When LaCu12Be [Fm-3c] is calculated with r²SCAN, the absorption cross section per unit volume of a small sphere in water from 400 to 700 nm is 19 μm²/μm³ and the absorption cross section per unit volume of a small sphere in water from 700 to 1350 nm is 3.0 μm²/μm³.
When V3Pd [Cmmm] is calculated with r²SCAN, the D_calc is 7.81 g cm⁻³.